Crystal  Space group  System  Functional  Remark  E_form [eV]
gamma-PbGe4O9  -  neutral missing O atom (V_O) (site 5 of 5), 28-atom cell, from the pure elements  optB88-vdW  doubtful: it includes the strain energy of another functional's geometry  3.14
TiPtS2Se2  Pm  neutral Se-on-Pt antisite, 24-atom cell, from the pure elements  rev-vdW-DF2  doubtful: it includes the strain energy of another functional's geometry  1.88
TiSiC2  P-4m2, No. 115  neutral missing Si atom (V_Si), 32-atom cell, from the pure elements  MS-PBEl  doubtful: it includes the strain energy of another functional's geometry  7.18
Y6CuBi2  P31m, No. 157  neutral Bi interstitial (Bi_i), 27-atom cell, from the pure elements  LDA  doubtful: it includes the strain energy of another functional's geometry  -1.63
Sr4SnP  P4/mmm, No. 123  neutral Sn-on-P antisite (Sn_P), 24-atom cell, from the pure elements  HSE06  doubtful: it includes the strain energy of another functional's geometry  1.01
HfSn2SiO8  Immm, No. 71  neutral missing O atom (V_O) (next to 1 Si), 24-atom cell, from the pure elements  HSE06  -  3.99
ordered GaSe0.375S0.625  P3m1, No. 156  neutral missing S atom (V_S) (site 3 of 5), 48-atom cell, from the pure elements  LDA  doubtful: it includes the strain energy of another functional's geometry  3.39
Cd8S5SeTe2  Pmm2, No. 25  neutral missing Cd atom (V_Cd) (site 1 of 6), 32-atom cell, from the pure elements  MACE-MPA-0 (machine-learned potential)  -  1.79
K2LaRuO6  Fm-3m, No. 225  neutral missing K atom (V_K), 30-atom cell, from the pure elements  optB86b-vdW  doubtful: it includes the strain energy of another functional's geometry  4.13
La2Pd6B  P-3m1, No. 164  neutral Pd-on-La antisite (Pd_La), 27-atom cell, from the pure elements  PET-OMat-S (machine-learned potential)  -  2.65
Na3Ca2TaO6  Fddd, No. 70  neutral Cu interstitial (Cu_i), 24-atom cell, from the pure elements  r²SCAN+rVV10  -  5.24
Ag4CuIn3  P3m1, No. 156  neutral missing In atom (V_In) (site 2 of 3), 32-atom cell, from the pure elements  HSE06  doubtful: it includes the strain energy of another functional's geometry  0.32
Sc2Ir3Sn2  R3m  neutral Sn-on-Ir antisite (site 2 of 3), 28-atom cell, from the pure elements  HSE06  doubtful: it includes the strain energy of another functional's geometry  3.02
SnGe11  Pmm2, No. 25  neutral missing Ge atom (V_Ge) (site 3 of 7), 24-atom cell, Ge-rich  r2SCAN  doubtful  2.08
Ga3AlP2As2  Fmm2, No. 42  neutral missing Ga atom (V_Ga) (site 1 of 2), 32-atom cell, from the pure elements  PBEsol  -  3.77
La3RhPt2In3  P31m, No. 157  neutral missing In atom (V_In), 27-atom cell, from the pure elements  HSE06  doubtful: it includes the strain energy of another functional's geometry  2.06